Simulation summary

crystal, space group, functional, result
InGa2Al2N5, Imm2, PET-MAD-S 1.6 (machine-learned potential), G_Hill 102.3 GPa; E_VRH 258.9 GPa; isotropic Poisson ratio (VRH) 0.266; empirically estimated Vickers hardness 15.44 GPa; polycrystalline P-wave velocity 7.740 km s⁻¹; transverse wave speed c_T in a polycrystalline solid 4.373 km s⁻¹
ZrZnBi, I4/mmm, PET-OMat-S (machine-learned potential), G_Hill 25.42 GPa; E_VRH 66.99 GPa; second-order elastic constant C11 81.05 GPa; second-order elastic constant C12 51.43 GPa; second-order elastic constant C13 46.30 GPa; second-order elastic constant C33 103.4 GPa